DFT results

formula  space group  functional  result  experiment
yttrium scandate  R3c, rhombohedral  DFT-PBE  theoretical density 4.600 g cm⁻³; lattice parameter a 5.591 angstrom; average distance between Sc and its 6 nearest neighbours 2.148 angstrom  YScO3 (perovskite, Pnma): density 4.931 g/cm³ (from unit-cell volume)
Co<sub>3</sub>PtPd<sub>2</sub>O<sub>6</sub>  C2/m, monoclinic  DFT-PBEsol  theoretical density 9.349 g cm⁻³; average nearest-neighbour interatomic distance 1.909 angstrom; lattice parameter a 4.870 angstrom; unit cell dimension b 8.434 angstrom; cell parameter along the c axis 6.107 angstrom; β angle of the conventional unit cell 105.4 deg  -
Y2Sc3InN6  Cm  DFT-PBE  theoretical density 5.490 g cm⁻³; average nearest-neighbour interatomic distance 2.288 angstrom; lattice parameter a 17.20 angstrom; unit cell dimension b 3.319 angstrom; cell parameter along the c axis 5.740 angstrom; β angle of the conventional unit cell 109.2 deg  -
NaLiNb2O6  R3  DFT-PBEsol  theoretical density 4.564 g cm⁻³; average nearest-neighbour interatomic distance 1.957 angstrom; average distance between Li and its 6 nearest neighbours 2.205 angstrom; average distance between Na and its 6 nearest neighbours 2.400 angstrom  -
Bi<sub>4</sub>SbAs<sub>3</sub>  R3m, rhombohedral  DFT-PBEsol  theoretical density 8.537 g cm⁻³; average nearest-neighbour interatomic distance 2.852 angstrom; lattice parameter a 8.492 angstrom; cell parameter along the c axis 11.05 angstrom; average distance between Sb and its 6 nearest neighbours 3.082 angstrom; average distance between As and its 6 nearest neighbours 3.079 angstrom  -
ZnGeFe<sub>4</sub>O<sub>8</sub>  F-43m, cubic  DFT-PBEsol  theoretical density 5.517 g cm⁻³; average nearest-neighbour interatomic distance 1.908 angstrom; lattice parameter a 8.383 angstrom; average distance between Ge and its 4 nearest neighbours 1.802 angstrom; average distance between Zn and its 4 nearest neighbours 1.932 angstrom  -
AlIn3N4  P63mc  DFT-r2SCAN  theoretical density 6.276 g cm⁻³; average nearest-neighbour interatomic distance 1.987 angstrom; lattice parameter a 6.855 angstrom; cell parameter along the c axis 5.558 angstrom; average distance between In and its 4 nearest neighbours 2.163 angstrom; average distance between Al and its 4 nearest neighbours 1.905 angstrom  -
Ba<sub>2</sub>SO<sub>5</sub>  C2/m, monoclinic  DFT-PBE  theoretical density 4.294 g cm⁻³; average nearest-neighbour interatomic distance 1.859 angstrom; lattice parameter a 14.56 angstrom; unit cell dimension b 5.945 angstrom; cell parameter along the c axis 7.648 angstrom; β angle of the conventional unit cell 115.4 deg  -
Mg2TiGeO6  R3  DFT-PBEsol  theoretical density 4.402 g cm⁻³; average nearest-neighbour interatomic distance 1.903 angstrom; lattice parameter a 5.017 angstrom; cell parameter along the c axis 13.76 angstrom; average distance between Ge and its 6 nearest neighbours 1.923 angstrom; average distance between Ti and its 6 nearest neighbours 1.975 angstrom  -
Cd<sub>2</sub>Pt<sub>9</sub>Pd<sub>3</sub>Li<sub>2</sub>  Fmm2, orthorhombic  DFT-PBEsol  theoretical density 16.18 g cm⁻³; average nearest-neighbour interatomic distance 2.708 angstrom; lattice parameter a 7.822 angstrom; unit cell dimension b 7.845 angstrom; cell parameter along the c axis 15.48 angstrom; average distance between Pt and its 12 nearest neighbours 2.759 angstrom  -
Al7GaTe3Se3S2  Pm  r²SCAN+D3(BJ)  theoretical density 3.717 g cm⁻³; average nearest-neighbour interatomic distance 2.462 angstrom; lattice parameter a 6.611 angstrom; unit cell dimension b 3.826 angstrom; cell parameter along the c axis 16.65 angstrom; β angle of the conventional unit cell 90.87 deg  -
RuFeBiTiO<sub>6</sub>  R3, rhombohedral  DFT-PBEsol  theoretical density 7.417 g cm⁻³; average nearest-neighbour interatomic distance 2.007 angstrom; lattice parameter a 5.311 angstrom; cell parameter along the c axis 14.01 angstrom; average distance between Ru and its 6 nearest neighbours 2.071 angstrom; average distance between Fe and its 6 nearest neighbours 2.066 angstrom  -
Mo<sub>4</sub>S<sub>5</sub>TeSe<sub>2</sub>  Pm, monoclinic  PBE+D3(BJ)  theoretical density 6.159 g cm⁻³; average nearest-neighbour interatomic distance 2.447 angstrom; lattice parameter a 5.566 angstrom; unit cell dimension b 3.220 angstrom; cell parameter along the c axis 12.48 angstrom; β angle of the conventional unit cell 90.65 deg  -
NbTaSc<sub>2</sub>O<sub>8</sub>  P1, triclinic  DFT-PBEsol  theoretical density 6.355 g cm⁻³; average nearest-neighbour interatomic distance 1.988 angstrom; lattice parameter a 4.996 angstrom; unit cell dimension b 5.070 angstrom; cell parameter along the c axis 5.140 angstrom; average distance between Ta and its 7 nearest neighbours 2.057 angstrom  -
Sn<sub>3</sub>Si<sub>3</sub>Ge<sub>2</sub>  P1, triclinic  DFT-r2SCAN  theoretical density 5.123 g cm⁻³; average nearest-neighbour interatomic distance 2.494 angstrom; lattice parameter a 6.214 angstrom; unit cell dimension b 6.276 angstrom; cell parameter along the c axis 6.279 angstrom; average distance between Ge and its 4 nearest neighbours 2.577 angstrom  -